Computed values

crystal; symmetry; case; functional; remark; result
orthorhombic La1 Na1 O6 Zr2; Cmmm, no. 65; -; DFT (r2SCAN); doubtful; direction-averaged hole mass mh (harmonic mean) 1.551 m0
hexagonal Ba1 Hf1 O9 Si3; P6̄c2, no. 188; (0001) biaxial strain, ε∥ = +1.6%, ε⊥ = 0; DFT (r2SCAN); doubtful; direction-averaged hole mass mh (harmonic mean) 2.467 m0
orthorhombic Ca2 Cl2 O1; Cmmm, no. 65; -; DFT (LDA); doubtful; direction-averaged hole mass mh (harmonic mean) 1.245 m0
orthorhombic stannic selenide; Ibam, no. 72; -; PBE+D3; doubtful; direction-averaged hole mass mh (harmonic mean) 0.562 m0
monoclinic Al1 In1 O3; C2/m, no. 12; -; DFT-PBEsol; doubtful; direction-averaged hole mass mh (harmonic mean) 0.786 m0
orthorhombic bismuth selenide bromide; Pnma, no. 62; keeping the BiSeI lattice; DFT-PBE; -; direction-averaged hole mass mh (harmonic mean) 1.228 m0
rhombohedral Al1 As7 Ga6; R3m, no. 160; under uniaxial strain of -1.5% in the [11̄00] direction; DFT-PBEsol; -; "direction-averaged hole mass mh (harmonic mean) 0.087 m0; E(ε) − E(0) 1.891 meV per atom; uniaxial stress σ (positive in tension) -1.685 GPa"
trigonal Ba3 Hf1 O9 Ti2; P3̄m1, no. 164; -; DFT (r2SCAN); doubtful; direction-averaged hole mass mh (harmonic mean) 1.222 m0
rutile tin(IV) oxide; P4₂/mnm, no. 136; -; revPBE; -; direction-averaged hole mass mh (harmonic mean) 1.481 m0
RbLiGe2; Imm2; -; DFT-PBEsol; doubtful; direction-averaged hole mass mh (harmonic mean) 1.355 m0
tetragonal Cl6 Cs2 Pb1 Sr1; P4/mmm, no. 123; -; DFT-PBE; -; direction-averaged hole mass mh (harmonic mean) 0.332 m0
trigonal Ga1 In1 N3 Sc1; P3m1, no. 156; -; DFT-PBE; doubtful; direction-averaged hole mass mh (harmonic mean) 0.693 m0
PtGeO2; P4mm; -; DFT-PBE; doubtful; direction-averaged hole mass mh (harmonic mean) 1.230 m0
InGa3Al2N6; Cm; -; DFT (LDA); -; direction-averaged hole mass mh (harmonic mean) 0.634 m0
orthorhombic Al4 As1 P3; Amm2, no. 38; under uniaxial strain of +2.4% in the [010] direction; DFT (LDA); -; direction-averaged hole mass mh (harmonic mean) 0.320 m0
rhombohedral Al6 Ga1 P7; R3m, no. 160; -; DFT-PBE; -; direction-averaged hole mass mh (harmonic mean) 0.348 m0
W4Se5Te3; P3m1; -1% uniaxial strain along [1-100]; DFT (LDA); -; direction-averaged hole mass mh (harmonic mean) 1.042 m0
tetragonal O6 Sn1 Sr2 Ti1; P4/mmm, no. 123; -; revTPSS; doubtful; direction-averaged hole mass mh (harmonic mean) 1.112 m0
Sn4SSe3; Pm; -; DFT (LDA); -; direction-averaged hole mass mh (harmonic mean) 0.234 m0
tetragonal Hf1 O4 Zr1; P4̄m2, no. 115; keeping the ZrTiO₄ lattice; DFT-PBE; doubtful; direction-averaged hole mass mh (harmonic mean) 1.216 m0
monoclinic Ge1 Li4 Si1 Te6; Cm, no. 8; -; DFT-PBE; -; direction-averaged hole mass mh (harmonic mean) 0.405 m0
tetragonal Br2 O2 Pb1 Zr1; P4mm, no. 99; -; DFT (LDA); doubtful; direction-averaged hole mass mh (harmonic mean) 0.997 m0
CaCdSbI; Pmm2; at 1 GPa; DFT-PBE; doubtful; direction-averaged hole mass mh (harmonic mean) 1.988 m0
monoclinic Mo1 O4 W1; Cm, no. 8; at 1 GPa; DFT (LDA); -; direction-averaged hole mass mh (harmonic mean) 0.444 m0